Within LDA, the (001) surface of GaAlP2 (P21/m) (19.3 Å film) is found to have an E$_{vac}$ − E$_{VBM}$ of 4.97 eV.

The (100) surface of Al3AsSb2 (I-4m2) (4.3 Å film) was studied in r²SCAN, where its E$_{vac}$ − E$_{VBM}$ equals 5.37 eV.

A sheet of SrTl2O2 (R-3m) (3 layers) was studied in r2SCAN+D4, where its E$_{vac}$ − E$_{VBM}$ equals 5.15 eV.

The (11-20) surface of RbAlSbH (R3m) (17.5 Å film) was studied in GGA-PBEsol, where its E$_{vac}$ − E$_{VBM}$ equals 3.78 eV.

Within r2SCAN+D3(BJ), a (100)-oriented orthorhombic ordered Mg$_{0.5}$Zn$_{0.5}$Se surface (Pmn2$_{1}$) (4.1 Å thick film) is found to have an E$_{vac}$ − E$_{VBM}$ of 6.41 eV.

Within HISS, a (010)-oriented monoclinic ordered Mg$_{0.5}$Cd$_{0.5}$S$_{0.25}$Te$_{0.75}$ surface (Cm) (11.1 Å thick film) is found to have an E$_{vac}$ − E$_{VBM}$ of 6.39 eV.

Within r²SCAN, the (010) surface of SrAu2SiSe4 (I222) (19.3 Å film) is found to have an E$_{vac}$ − E$_{VBM}$ of 5.38 eV.

Within TASK, a (100)-oriented monoclinic Mg$_{3}$Hf$_{2}$TiN$_{6}$ surface (C2/m) (6.6 Å thick film) is found to have an E$_{vac}$ − E$_{VBM}$ of 3.48 eV.

A sheet of ZrSnS4 (Pmc21) (1 layer) was studied in HLE17, where its E$_{vac}$ − E$_{VBM}$ equals 8.24 eV.

A neutral S vacancy (V$_{S}$) (next to 2 In and 1 Sc) in a sheet of ScInS$_{3}$ (cell size N$_{atoms}$ = 20) was studied in BLYP (remark: doubtful), where its E$_{vac}$ − E$_{VBM}$ equals 5.87 eV.

The (001) surface of tolovkite (IrSbS) (P213) (6.0 Å film) was studied in HISS, where its E$_{vac}$ − E$_{VBM}$ equals 5.54 eV.

Within r2SCAN+D3(BJ), a sheet of AsO2 (Pnma) (2 layers) is found to have an E$_{vac}$ − E$_{VBM}$ of 9.02 eV.

a (100)-oriented tetragonal YCuOSe surface (P4/nmm) (3.8 Å thick film) was studied in mBEEF, where its E$_{vac}$ − E$_{VBM}$ equals 4.37 eV.

a (10$\bar{1}$0)-oriented trigonal Sc$_{2}$Zn$_{2}$O$_{5}$ surface (P$\bar{3}$m1) (8.3 Å thick film) was studied in HSE, where its E$_{vac}$ − E$_{VBM}$ equals 6.72 eV.

A sheet of HfZr2TiS8 (P2) (1 layer) was studied in rev-vdW-DF2, where its E$_{vac}$ − E$_{VBM}$ equals 6.40 eV.

a (010)-oriented monoclinic MgLa$_{2}$PtO$_{6}$ surface (P2$_{1}$/c) (11.3 Å thick film) was studied in r²SCAN, where its E$_{vac}$ − E$_{VBM}$ equals 5.35 eV.

Within HSE, the (100) surface of Ge9C (Imm2) (7.7 Å film) is found to have an E$_{vac}$ − E$_{VBM}$ of 4.81 eV.

a (100)-oriented orthorhombic ordered Cd$_{0.4}$Hg$_{0.6}$Te surface (Imm2) (6.9 Å thick film) was studied in PBEsol+D3, where its E$_{vac}$ − E$_{VBM}$ equals 5.02 eV.

Within r²SCAN, the (110) surface of NaBH3 (P-1) (11.2 Å film) is found to have an E$_{vac}$ − E$_{VBM}$ of 5.28 eV.

a (001)-oriented monoclinic Rb$_{2}$ZrCl$_{2}$I$_{4}$ surface (C2/m) (6.4 Å thick film) was studied in r²SCAN, where its E$_{vac}$ − E$_{VBM}$ equals 6.16 eV.

Within HSE12s, a (010)-oriented monoclinic Mn$_{2}$Ta$_{2}$O$_{7}$ surface (C2/m) (8.9 Å thick film) (remark: not the ground state) is found to have an E$_{vac}$ − E$_{VBM}$ of 6.99 eV.

Within HISS+SOC, a (100)-oriented orthorhombic BaSrSi surface (Pnma) (12.6 Å thick film) is found to have an E$_{vac}$ − E$_{VBM}$ of 1.96 eV.

Within GGA-PBEsol, the (010) surface of Ca2AlNbO6 (P21/c) (8.1 Å film) is found to have an E$_{vac}$ − E$_{VBM}$ of 5.94 eV.

The (11-20) surface of CrCdO6I (P312) (5.1 Å film) was studied in r²SCAN (remark: not the ground state), where its E$_{vac}$ − E$_{VBM}$ equals 6.16 eV.

a (010)-oriented orthorhombic BeZnTe$_{2}$ surface (Pna2$_{1}$) (8.2 Å thick film) was studied in r²SCAN, where its E$_{vac}$ − E$_{VBM}$ equals 5.70 eV.

Within HSE, a (100)-oriented trirutile Ta$_{2}$VO$_{6}$ surface (9.5 Å thick film) (remark: not the ground state) is found to have an E$_{vac}$ − E$_{VBM}$ of 6.09 eV.

Within HSE, a (11$\bar{2}$0)-oriented rhombohedral LaZnPS surface (R$\bar{3}$m) (6.5 Å thick film) is found to have an E$_{vac}$ − E$_{VBM}$ of 4.59 eV.

Within r2SCAN+D3(BJ), a 2D slab of monoclinic HfPt$_{2}$S$_{3}$Se$_{3}$ (Cm) (1L) (remark: doubtful) is found to have an E$_{vac}$ − E$_{VBM}$ of 5.82 eV.

A substitutional P impurity at the S site (P$_{S}$) (site 2 of 6) in a sheet of ordered W$_{0.8}$Mo$_{0.2}$S$_{1.2}$Te$_{0.8}$ (1 in every 18 substituted) was studied in r²SCAN (remark: doubtful), where its E$_{vac}$ − E$_{VBM}$ equals 4.99 eV.

Within HSE03, a 2D slab of mercury(II) selenide is found to have an E$_{vac}$ − E$_{VBM}$ of 5.48 eV.

Within r²SCAN, a (101)-oriented film of cadmium monoxide (roughly 10 Å in thickness, outermost Cd sites occupied by Mg) is found to have an E$_{vac}$ − E$_{VBM}$ of 5.52 eV.

Within GGA-PBEsol, a (010)-oriented monoclinic barium metavanadate surface (P2$_{1}$/c) (10.6 Å thick film) is found to have an E$_{vac}$ − E$_{VBM}$ of 6.65 eV.